DFT results

compound; symmetry; system; functional; remark; result
GaAs (110) surface, bare before adsorption, with 4.4 × 10¹⁴ O atoms/cm² adsorbed; -; 1.35 nm² supercell; r²SCAN+rVV10; "a rebuilt layer, which a real surface needn't reach; from a provisional projection"; "initial mean ICOHP of intact Ga–As backbonds, surface Ga later bonded to 1 added O -4.89 eV; back-bond strength as mean ICOHP after modification, intact Ga–As bonds of surface Ga bonded to 1 added O -4.97 eV"
o-HfO2; Pca2_1; Si_Hf-Al_Hf complex, charge -1, C1 symmetry, local vibrational mode: the 2nd highest of 3, mainly a stretch of O-Si; PBEsol at r²SCAN's lattice; its lab check passed, but had no case like this; vibrational frequency in the harmonic approximation 860 1/cm
quartz (SiO2); P3_221; Zr_Si-P_Si complex, charge 0, spin 1/2, about C1 symmetry, nucleus: O with 1 P at 1.58 Å and 1 Zr at 1.99 Å, 1.58 Å from the atom with the most spin; r²SCAN on HSE06 geometries; "this charge is never the stable one; in a test radical the isotropic part was over 25% off the all-electron value"; "¹⁷O hyperfine coupling (Axx + Ayy + Azz)/3 -11.8 MHz; anisotropic part b of the ¹⁷O hyperfine interaction (A∥ = a_iso + 2b) -3.23 MHz"
4H-SiC; P63mc; vanadium (V, which isn't a vacancy) on Si's site next to interstitial C, 4H polytype, charge +2, spin 1/2, on the quasi-cubic site of Si, about Cs symmetry, nucleus: Si with 4 C at 1.87 to 1.88 Å, 3.27 Å from the atom with the most spin, mean of 2 alike; DD-PBE0 on HSE06 geometries; the isotropic part lacks core polarization; "isotropic HFCC of ²⁹Si -18.2 MHz; anisotropic part b of the silicon-29 hyperfine interaction (where A∥ = a + 2b) -1.72 MHz"
diamond cubic Si; -; Pt_i, total magnetization (μB): 1 for q = +1, 0 for q = 0; HISS + one-dimensional multiphonon theory with HSE06 coupling; "from an extrapolated curve; near or past the s-wave limit, so it only shows fast capture; such values missed their lab check badly, and real capture can be far faster"; direct multiphonon-emission cross section for valence-band hole capture at 300 K, q = 0 2.1e-13 cm²
amorphous InGaZnO_x (In/Ga/Zn molar ratio 1/4/1); -; "O atom (bonded to 3 Ga; 2.84 Å from the defect) at an O vacancy holding two H (charge +2; as one H on metal and a hydroxyl; the missing O was bonded to 1 In, 1 Ga and 2 Zn; nearest metals Zn at 1.9 Å, Zn at 2.0 Å, Ga at 2.2 Å, In at 2.4 Å and Ga at 3.5 Å)"; LAK on r²SCAN geometries; "such values missed their lab check; a learned potential made the glass; the structure isn't a minimum in HSE06"; electric quadrupole coupling constant C_Q of the O-17 nucleus 4.93 MHz
HfO2/SiO2 on strained Si0.75Ge0.25(001) with the in-plane lattice constant of Si; -; "O atom (bonded to 2 Si at 1.64 to 1.65 Å with an angle of 137°; 2.6 Å from the defect's centre; 0.2 Å into the Si0.75Ge0.25 from the Si0.75Ge0.25/SiO2 interface at the channel's lower face) at interstitial H (charge +1; 1.4 Å into the amorphous SiO2 from the Si0.75Ge0.25/SiO2 interface at the channel's lower face) in a stack"; HSE06 ΔSCF; "atoms' shifts narrowly missed their lab check; one small model of the interface; the alloy is an ordered stand-in; not converged with the cell's size; includes this model's interface dipole"; ΔEB(O 1s) relative to the average inside the defect-free amorphous SiO2 on the upper channel surface -0.89 eV
aqueous [Mn(H3SiO4)(OH)(H2O)4]; -; "octahedral, sextet, ligand bound by 1 O, protonated at O ×3; ligand, in any protonation state: silicate"; B3LYP-D4/C-PCM with no outer waters; -; highest normal-mode frequency (harmonic) 3836 1/cm
reaction SiH3CH3* → CH3* + SiH3* on Si-terminated MnP-type RhSi(011) (axes b < a < c) precovered with 20.2 Rh per nm²; -; supercell area of 1.58 nm²; r²SCAN+rVV10//rev-vdW-DF2; "the same calculation in rev-vdW-DF2 missed its lab check on clean surfaces' barriers; the path may rise further; only an estimate, as no saddle converged; further bonds break past the saddle"; "reverse activation barrier from the separately adsorbed products 1.63 eV; Ea,app (from the gas-phase reactant) -1.47 eV"
tetragonal TiAl3; I4/mmm; solute Cr atoms, chemical potentials bounded by the elemental phases or spontaneous vacancy formation, competing compounds not considered; optB86b-vdW on r²SCAN geometries; "the same calculation in r2SCAN missed its lab check; this route is in doubt"; "activation energy for Al-vacancy-mediated diffusion at equilibrium under Ti-rich conditions, referenced to the most stable site 2.54 eV; equilibrium activation energy Q for diffusion via Al vacancies in the Al-rich limit, measured from its lowest-energy site 5.05 eV"
zincblende InP; F-43m; S_P-Be_In complex, charge 0, C3v symmetry, local vibrational mode: the 3rd highest of 6, mostly of atoms other than the defect's Be, 2-fold degenerate, in a phonon gap; r2SCAN; -; "fraction of the mode's kinetic energy on one S atom 2.41 Å from the defect Be atom 0.26; mode KE fraction on one P at 2.25 Å from defect Be (max. of 3 values) 0.17; kinetic energy fraction of the mode localized on the 2nd largest contributor of the 3 P neighbors at 2.25 Å from the defect Be 0.16; kinetic energy fraction of the mode localised on the 3rd largest contributor of the 3 P neighbours at 2.25 Å from the defect Be 0.15; KE(defect Be)/KE(mode) 0.07"
MgZnO2:Ga (Pmc2₁, No. 26) with Ga substituting for 3.12% of the Mg (6.6×10²⁰ cm⁻³); -; chemically ordered alloy, periodic neutral impurities, r2SCAN lattice of the undoped host, spin-orbit coupling neglected; TASK on r²SCAN geometries; not checked against measurements; "dopant-induced energy shift of the lowest-lying state split from the valence-band edge -0.046 eV; share of the valence-band-edge spectral weight in the lowest split level 26 %; dopant-induced energy shift of the second-lowest-lying state split from the valence-band edge 0.008 eV; spectral weight of the second-lowest sublevel of the split valence band edge 67 %"
reaction Pt(Cp)* → Pt* + (Cp)* on Pt(111); -; -; optB88-vdW//rev-vdW-DF2; the same calculation in rev-vdW-DF2 missed its lab check; energy barrier for the surface reaction from the adsorbed initial state 0.61 eV
hexagonal TaN; P-6m2; Cl diffusing interstitially, parallel to [001], the direction of highest diffusivity, in 1 bar HCl + 1 bar H2, treated as a dilute solid solution with no compound phases, at equilibrium Cl replaces one N and pushes it off its site; r²SCAN + harmonic transition-state theory; "not checked against measurements; the small cell strains the interstitial, raising its energy; the small cell strains the saddle, raising its energy; a lower path may have been missed; reaching this path from the most stable site may cost more"; "log10 P (permeability in atoms/m/s, T = 100 °C) -175.8; log10 P (permeability in atoms/m/s, T = 400 °C) -89.9; log10 P (permeability in atoms/m/s, T = 800 °C) -50.0"
reaction Rh(acac)(cod)* → Rh(cyclo[CCH2CH2CHCHCH2CH2CH])(acac)* + H* on Rh(100); -; acac: acetylacetonate, cod: 1,5-cyclooctadiene; RPBE//rev-vdW-DF2; -; "energy barrier for the surface reaction from the adsorbed initial state 0.21 eV; Ea,app (from the gas-phase reactant) 0.23 eV"
amorphous In-Zn oxide (In:Zn = 5:1); -; "O atom (bonded to 4 In; 3.66 Å from the defect) at interstitial H (charge -1; as H on metal; nearest metals In at 1.8 Å, In at 2.2 Å, In at 2.8 Å, In at 3.0 Å and In at 3.3 Å)"; r2SCAN; "such values missed their lab check; a learned potential made the glass; the structure isn't a minimum in HSE06; usually not the lowest form at this charge"; "electric quadrupole coupling constant C_Q of the O-17 nucleus 3.44 MHz; η (EFG) 0.29"
pristine (-111) facet of m-ZrO2; -; "surface Zr atom (bonded to 6 O, and to S of the adsorbate; 1.3 Å below the adsorbate-free surface's top heavy atom) beside reacted BuSH (split into C4H9S (on Zr) and H (on O)), adsorbate coverage of 0.75 per nm²"; HSE06 ΔSCF on r²SCAN+rVV10 geometries; "its lab check passed, but had no case like this; other products may be lower; less sure for a transition metal in a compound"; Zr 3d5/2 core-level shift with respect to the substrate line -0.25 eV
substitutional lanthanum on an ruthenium site in a-Ru50Zr50; -; mean across local environments, one per site; PBEsol on r²SCAN geometries; "not checked against measurements; a learned potential made the glass; some hops end in hardly any well; only 1 site gave a value; sites were chosen for an easy hop of the host's atom"; activation barrier for a jump into an adjacent vacant Ru site 0.34 eV
a-In2O3; -; "O atom (bonded to 4 In; 2.71 Å from the defect) at an O vacancy holding one H (charge +1; as H on metal; the missing O was bonded to 4 In; nearest metals In at 2.3 Å, In at 2.4 Å, In at 2.5 Å, In at 2.5 Å and In at 3.0 Å)"; HSE06 on r²SCAN geometries; "such values missed their lab check; a learned potential made the glass"; electric quadrupole coupling constant C_Q of the O-17 nucleus 4.35 MHz
Al_4 on F-terminated TiN(111), F filling every site of the next N layer; -; most stable cluster geometry obtained, surface reaction not included; RPBE; "the same calculation in r2SCAN+rVV10 missed its lab check; rests on an intact structure that is metastable against reacting with the surface; an idealized termination"; "E_form per atom (vs. bulk metal) 1.67 eV; binding energy per atom relative to free atoms (positive = bound) 1.49 eV; binding energy relative to separate adsorbed clusters of 2 and 2 atoms (positive if bound) 2.18 eV"
Be-substituted polar orthorhombic ZrO2 with Be on 3.12% of cation sites and 1.56% of the O sites vacant to compensate it; -; polar-phase (001) in-plane lattice, ε∥ = 0%, this phase in its lowest-energy epitaxial orientation, single quasirandom Zr31BeO63 supercell; r²SCAN+rVV10; not checked against measurements; energy relative to the polar o-phase (Pca2_1) film 0.0 meV per formula unit
reaction CH3OH* → CH3* + OH* on Ru(10-15) precovered with 1.2 dmbd per nm²; -; 1.69 nm² cell, dmbd: 2,3-dimethylbutadiene; RPBE//rev-vdW-DF2; "the clean surface was searched harder than the layer; the clean surface's cell may differ in width"; TS energy shift, covered minus clean surface, gas-referenced 0.26 eV
reaction RuCl2(CO)3* → RuCl2(CO)2* + CO* on Ru/Si-terminated CsCl-type RuSi(110) precovered with 16.5 Ru per nm²; -; supercell area of 0.97 nm²; harmonic transition-state theory on optB88-vdW//rev-vdW-DF2; "the same calculation in rev-vdW-DF2 missed its lab check on clean surfaces' barriers; the program warned about an electronic state; an adsorbed state may be short-lived; it may split as it lands; the surface itself rearranges; may be too fast, as any rise to the separated fragments isn't counted"; "log10 of the forward rate coefficient in s⁻¹ at 200 °C 8.8; log10 of the forward rate coefficient in s⁻¹ at 300 °C 9.5; log10 of the forward rate coefficient in s⁻¹ at 400 °C 9.9"
16-formula-unit rock-salt MgO supercell with 1 Al_Mg and 1 N_O; -; lowest-energy arrangement identified, zero stress, space group I4mm; r²SCAN+rVV10; not checked against measurements; "Al effective coordination number 5.9; largest Al displacement magnitude u_max from ideal positions 0.08 Å; largest O displacement magnitude u_max from ideal positions 0.15 Å; largest N displacement magnitude u_max from ideal positions 0.11 Å"
reactant-complex minimum on the gas-phase potential energy surface for the oxidative addition IrH(PF3)3 + HI → IrH2I(PF3)3; -; spin singlet; PBE0-D3(BJ)//ωB97X-D3(BJ); not checked against measurements; enthalpy change from the free reactants at 298 K -56.1 kJ mol⁻¹
reaction Mo((CH3)3CN)2(N(CH3)2)2* → Mo((CH3)3CN)2(CH3NCH2)(N(CH3)2)* + H* on Si-terminated tetragonal MoSi2(112) precovered with 2.4 N(CH3)2 per nm²; -; supercell area of 1.65 nm²; rev-vdW-DF2; this method missed its lab check on clean surfaces' barriers; "energy barrier for the surface reaction from the adsorbed initial state 1.79 eV; Ea,app (from the gas-phase reactant) -0.38 eV"
free-standing (101)-cut membrane of rutile-structured GeO2 (P42/mnm) comprising 6 cationic layers; -; (2×1) cell, 5 HF(ads)/46 Å² on each side; r²SCAN+rVV10; "not checked against measurements; some molecules are loosely bound and turn easily; sensitive to the arrangement of H"; "mean bond length of F bound to 1 cation (at the face with the higher vacuum level) 1.78 Å; mean Bader charge of F bound to 1 cation (at the face with the higher vacuum level) -0.74 e; mean Bader charge of FH bound to no cations (at the face with the higher vacuum level) 0.01 e; average M–O_3c bond length at the higher-vacuum-level surface 1.88 Å; mean QTAIM charge of O coordinated by 3 cations at the surface with the higher vacuum level -1.30 e; mean length of the bonds from μ_2-OH to cations on the higher-vacuum-level face 1.89 Å"
MFM capacitor at V = 0 (film: Pca21 Hf0.5Zr0.5O2 (001), both electrodes: RuO2 (100) with O termination); -; 6 cation planes thick, ordered alloy, rutile RuO2 strained to fit the film, abrupt single-domain model, polarization counted from cubic fluorite, polarity named as it started, at the interface that the polarization points toward; r²SCAN+rVV10; "not checked against measurements; the film distorted out of its phase; the film reconstructed here"; "2D density of Zr(film)···O(electrode) close contacts 6.3 per nm²; shortest Zr(film)–O(electrode) distance 2.07 Å; average length of interfacial contacts between Zr atoms of the film and O atoms of the electrode 2.26 Å; 2D density of Hf(film)···Ru(electrode) close contacts 7.6 per nm²; shortest Hf(film)–Ru(electrode) distance 2.71 Å; average length of interfacial contacts between Hf atoms of the film and Ru atoms of the electrode 3.34 Å"
the reaction Al(CH3CH(CH2)CH3)3Br* + TaBr4* → Al(CH3CH(CH2)CH3)2Br* + Ta(CH3CH(CH2)CH3)Br4* on Al-terminated Al3Ta(110); -; -; RPBE//rev-vdW-DF2; a much lower path may exist; transition-state energy relative to the separately adsorbed reactants 2.21 eV
interstitial O near the interface of orthorhombic Hf0.5Zr0.5O2(100) on amorphous Al2O3; -; 4.1 Å into the amorphous Al2O3 from interface 1, bonded to 3 Al at charge 0, bonded to 3 Al at charge -2; HSE06; "one site in one model; the defect moves or rebonds away from this site"; "net spin polarization N↑ − N↓ in charge state 0 0.00 Bohr magnetons; O–Al bond length, the shortest bond of the O atom, in charge state 0 1.759 Å; IAO charge of the O atom, charge state 0 -0.89 e"
O vacancy near the amorphous SiO2/β-Ga2O3(010) interface; -; 1.5 Å from interface 1 in a-SiO2, coordinated by 2 Si; HSE06; "one site in one model; shallow levels aren't counted; includes a wider rearrangement of the stack"; "favoured charge state q at EF = E_VBM of β-Ga2O3 2 e; stable charge state at EF = CBM of β-Ga2O3 0.00 e"
parallel bilayer of GaSe-type AlSe on ZrS2 in AbC BccB stacking; -; anion positions in capital letters, lowest plane first, strained to remove the lattice mismatch; HSE06-D3(BJ) on r²SCAN+rVV10 geometries; not checked against measurements; electrostatic potential of the top vacuum region relative to the bottom one 31.0 mV